{"formula": "the reaction CH3NH2* → CH3NH* + H* on Co/Si-terminated CoSi(100)", "xc": "harmonic transition-state theory on rev-vdW-DF2", "remark": "this method missed its lab check on barriers", "log10(k_1/s⁻¹), forward step, T = 200 °C": 2.2, "log10(k_1/s⁻¹), forward step, T = 300 °C": 4.0, "log10(k_1/s⁻¹), forward step, T = 400 °C": 5.3, "log10 of the backward rate constant in site⁻¹ s⁻¹ at 300 °C and unit coverages": 3.8, "log₁₀ of the surface reaction probability per collision from the gas phase at 300 °C": -0.9}
{"formula": "surface obtained from bare rutile TiO₂(110) by removing 5.2 O per nm² and incorporating 2 Br for every O lost", "case": "reaction O(surface) + Br2(g) → 2 Br(surface) + 1/2 O2(g), surface unit cell of 1.15 nm²", "xc": "RPBE//r2SCAN+rVV10", "remark": "not checked against measurements; a rebuilt layer, which a real surface needn't reach; sensitive to the slab's thickness", "coverage-averaged reaction energy, 0 → this coverage [eV]": 1.39}
{"formula": "sublimation Rh2(C8H10F3N2)4(s) → Rh2(C8H10F3N2)4(g) (C8H10F3N2 has SMILES CC(C)(C)c1cc(C(F)(F)F)[n-]n1)", "case": "disordered molecular crystal modeled as ordered, space group I41/a, 2 formula units in the primitive cell", "xc": "r2SCAN-D4//rev-vdW-DF2", "remark": "the same calculation in rev-vdW-DF2 missed its lab check on differences between like compounds", "vibrationless sublimation energy Δ_subE at 0 K [kJ mol⁻¹]": 165.9, "subl. enthalpy (298 K, ΔE_static − 2RT approximation) [kJ mol⁻¹]": 160.9, "D4 dispersion correction to the static sublimation energy [kJ mol⁻¹]": 117.2}
{"formula": "ferroelectric orthorhombic hafnium(IV) oxide", "case": "Si replacing Hf (Si_{Hf})", "xc": "r2SCAN with HSE06 band edges", "remark": "the host's gap may be too narrow; the carriers probably lie mostly on the host's atoms", "(0/1-) charge transition level above the VBM [eV]": 4.76, "(0/1-) charge transition level below the CBM [eV]": 1.33}
{"formula": "Cu(111)/Ir(111) interface between fcc Cu and fcc Ir", "case": "bottom-to-top order, 13:12 surface-cell match, maximum strain 1.7%, 16° twist between close-packed rows of successive crystals", "xc": "PBEsol with spin–orbit coupling + Landauer transport", "remark": "the same calculation in r2SCAN missed its lab check; an idealized interface", "resistance-area product [fΩ m²]": 0.496, "average electron reflection coefficient, incident from the bottom Cu [%]": 25.7, "mean probability of electron backscattering into the upper Ir for incidence from that side [%]": 56.0, "area-normalized Landauer conductance [×10¹⁵ S/m²]": 0.8240}
{"formula": "Σ9 (114)[1-10] symmetric tilt grain boundary in rock-salt TiN", "xc": "DFT (r2SCAN)", "radius of the largest interstitial hole, to the nearest nucleus [Å]": 2.43}
{"formula": "amorphous multicomponent oxide with In, Ga and Zn cations in a mole ratio of 1:1:4", "case": "O atom (bonded to 1 In and 4 Zn; 3.12 Å from the defect) at an O vacancy holding one H (charge -1; as H on metal; the missing O was bonded to 1 In, 1 Ga and 2 Zn; nearest metals Zn at 1.6 Å, In at 1.6 Å, Zn at 2.1 Å, Zn at 2.4 Å and Ga at 2.9 Å)", "xc": "HSE06 on r2SCAN geometries", "remark": "such values missed their lab check; a learned potential made the glass; it may ionize in a larger cell; metals trap two of the electrons, and in HSE06 such forms are almost never as stable as charge +1", "¹⁷O C_Q [MHz]": -2.52}
{"formula": "α-tellurium(IV) oxide", "case": "Na replacing Te (Na_{Te}), Δμ_i = 0 for all elements, relative to the elemental phases", "xc": "rev-vdW-DF2 with HSE06 band edges", "remark": "not checked against measurements", "E_form (E_F at midgap) [eV]": -0.42, "thermodynamically stable charge state at E_F = E_VBM + E_g/2 [e]": -3}